We ran DFT-r2SCAN on Mg3CdSe4 (R-3m) and found that its static dielectric constant is 20.9.

When Na₂Li₂ZrO₄ (C2/m) is calculated with DFT-PBEsol, the static dielectric constant is 11.2.

When CsRbOsO₂F₄ (Cm) (biaxial ε_∥ = -1.5%, (001) plane) is calculated with DFT-r2SCAN, the static dielectric constant is 7.6.

When Mg₂Bi₂S₄BrCl (Cm) is calculated with r²SCAN+D4, the static dielectric constant is 20.5.

We ran DFT-r2SCAN on spinel CdIn2O4 (Fd-3m) (-2% biaxial strain in the (110) plane) and found that its static dielectric constant is 10.0.

When beta-BaHfP₂O₈ is calculated with DFT-r2SCAN, the static dielectric constant is 12.2.

We ran DFT-PBEsol on Ba₂CdH₆ (Fm3̄m) and found that its static dielectric constant is 20.3.

We ran DFT-PBEsol on Sc₂InAl₂N₅ (R3̄m) and found that its static dielectric constant is 33.2.